Calculations on crystalline W3TaC4 on amorphous HfO2 with 7 O/nm² between them with r2SCAN with HSE06 band edges (remark: a learned potential made the glass; doubtful) yield a φBp of 3.552 eV. Calculations on 1L-PtSeS/1L-ZrS2 with r2SCAN+rVV10 yield a binding energy between the layers of 14.40 meV/Å², a separation between the two sheets of 3.248 angstrom and an interface dipole Δ of -0.022 eV. Calculations on two-layer Pd2SbTe2 with r2SCAN+rVV10 yield a normal stiffness of 116.3 GPa/nm, an in-plane interlayer spring constant per unit area (k∥) of 52.8 GPa/nm and a van der Waals gap (nucleus to nucleus) of 2.467 angstrom. With r2SCAN with hybrid band edges, we obtain for Nb0.5Y0.5O1.71N0.19 on an AlGaAs2 substrate (remark: a learned potential made the glass; this method failed its lab check) a CBO (barrier for electrons) of 0.143 eV and a VBO (barrier for holes) of 2.723 eV.